Computed values

compound  system  method  remark  strain energy relative to the stress-free cell [meV per formula unit]  mean in-plane stress (positive if tensile) [GPa]
TiO2 in the anatase structure  I41/amd film in (112) orientation, strained 0% along both in-plane directions  r2SCAN+rVV10  not checked against measurements  0.0  0.0